- Be4MgPt [F-43m, No. 216]: r2SCAN meta-GGA ΔH_f -0.50 eV per atom
- CScTa [Pmmn, No. 59]: r2SCAN meta-GGA ΔH_f -0.64 eV per atom